Computed values

With PET-OMat-S (machine-learned potential), we obtain for the hexagonal CrSn2 (0001) surface [P6222, hexagonal] (7.4 Å film) a surface energy of 0.4 J/m².
Calculations on the orthorhombic Sn3Se2Te (100) surface [Immm, orthorhombic] (8.7 Å film) with DFT-r2SCAN yield a surface energy of 0.2 J/m².
With WC, we obtain for the (11-20) surface of Pb3S2Se [P-3m1] (4.2 Å film) (remark: doubtful: it includes the strain energy of another functional's geometry) a surface energy of 0.3 J/m².
Calculations on the ilmenite-type lithium metaarsenate (11-20) surface [R-3, rhombohedral] (4.8 Å film) with DFT (LDA) yield a surface energy of 1.0 J/m².
With DFT-PBEsol, we obtain for the (100) surface of In3Al2P5 [I-4m2] (8.1 Å film) a surface energy of 0.8 J/m².
Calculations on the (001) surface of PtPdTe4 [P21/c] (13.3 Å film) with r²SCAN+rVV10 (remark: doubtful: it includes the strain energy of another functional's geometry) yield a surface energy of 0.4 J/m².
Calculations on the (11-20) surface of ScGaO3 [R3c] (7.7 Å film) with DFT (LDA) (remark: doubtful: it includes the strain energy of another functional's geometry) yield a surface energy of 1.7 J/m².
Calculations on the (10-10) surface of alpha-quartz SiO2 [P3121] (7.2 Å film) with DFT-PBE yield a surface energy of 2.4 J/m². Experimentally, the (10-10) surface of SiO2 (P3121) has a surface energy of 1.03 J/m² (quartz, (10-10) face).
Calculations on the (100) surface of KAg2AsO4 [I-42m] (11.8 Å film) with DFT-r2SCAN yield a surface energy of 0.4 J/m².
Calculations on the orthorhombic CoNiB (010) surface [Ima2, orthorhombic] (9.8 Å film) with PET-OMat-S (machine-learned potential) yield a surface energy of 2.9 J/m².
Calculations on the (0001) surface of NbW4 [R-3m] (9.3 Å film) with DFT-PBE yield a surface energy of 3.3 J/m².
With vdW-DF-cx, we obtain for the orthorhombic HfTiSi2 (100) surface [Pmn21, orthorhombic] (5.5 Å film) (remark: doubtful: it includes the strain energy of another functional's geometry) a surface energy of 2.3 J/m².